{"compound": "Sc3S2", "space_group": "R-3c", "system": "(0001) surface, 5.8 Å film", "method": "DFT (LDA)", "remark": "doubtful: it includes the strain energy of another functional's geometry", "surface energy per unit area [J m-2]": 1.49}
{"compound": "ordered HgSe₀.₅Te₀.₅", "space_group": "Pmn2₁", "system": "(100) slab, 6.7 Å film", "method": "DFT (LDA)", "remark": "doubtful: it includes the strain energy of another functional's geometry", "surface energy per unit area [J m-2]": 0.29}
{"compound": "AgPRuSr", "space_group": "P4/nmm", "system": "(100) slab, 7.9 Å film", "method": "DFT (r2SCAN)", "surface energy per unit area [J m-2]": 1.18}
{"compound": "β-BiCsS₂", "space_group": "P2₁/c", "system": "(001) slab, 3.6 Å film", "method": "SCAN+rVV10", "remark": "doubtful: it includes the strain energy of another functional's geometry", "surface energy per unit area [J m-2]": 0.32}
{"compound": "AgSe₂Y", "space_group": "P4̄2₁m", "system": "(001) slab, 12.8 Å film", "method": "rSCAN", "remark": "doubtful: it includes the strain energy of another functional's geometry", "surface energy per unit area [J m-2]": 0.49}
{"compound": "CoTi₃", "space_group": "Imm2", "system": "(100) slab, 7.1 Å film", "method": "DFT (r2SCAN)", "remark": "doubtful: it includes the strain energy of another functional's geometry", "surface energy per unit area [J m-2]": 2.21}
{"compound": "Al₄AsP₂Sb", "space_group": "P3m1", "system": "(112̄0) slab, 10.0 Å film", "method": "DFT (r2SCAN)", "surface energy per unit area [J m-2]": 0.66}
{"compound": "Tb2O3", "space_group": "P-3m1", "system": "(10-11) surface, 8.3 Å film", "method": "SevenNet-0 (machine-learned potential)", "surface energy per unit area [J m-2]": 1.41}
{"compound": "BGa₃InP₅", "space_group": "R3m", "system": "(112̄0) slab, 7.6 Å film", "method": "hybrid DFT (HSE06)", "surface energy per unit area [J m-2]": 0.54}
{"compound": "In₃NiRh₂Y₃", "space_group": "P6̄2m", "system": "(101̄0) slab, 6.4 Å film", "method": "DFT (LDA)", "remark": "doubtful: it includes the strain energy of another functional's geometry", "surface energy per unit area [J m-2]": 1.67}
{"compound": "BiGdPd", "space_group": "F4̄3m", "system": "(110) slab, 4.7 Å film", "method": "MACE-MPA-0 (machine-learned potential)", "surface energy per unit area [J m-2]": 0.93}
{"compound": "ordered Cd₀.₈Hg₀.₂Te", "space_group": "I4̄m2", "system": "(100) slab, 9.2 Å film", "method": "DFT (r2SCAN)", "surface energy per unit area [J m-2]": 0.24}
{"compound": "Ti4PdS8", "space_group": "I-4m2", "system": "(110) surface, 9.9 Å film", "method": "DFT (LDA)", "remark": "doubtful: it includes the strain energy of another functional's geometry", "surface energy per unit area [J m-2]": 0.49}
{"compound": "AsBi₂Te", "space_group": "R3̄m", "system": "(101̄0) slab, 5.2 Å film", "method": "PET-OMat-S (machine-learned potential)", "surface energy per unit area [J m-2]": 0.22}
{"compound": "Ga4AlPSb4", "space_group": "R3m", "system": "(11-20) surface, 8.5 Å film", "method": "PET-OMAD-S (machine-learned potential)", "surface energy per unit area [J m-2]": 0.51}
{"compound": "La₆S₂SeTe₃", "space_group": "C2/m", "system": "(010) slab, 6.4 Å film", "method": "DFT (PBEsol)", "surface energy per unit area [J m-2]": 0.94}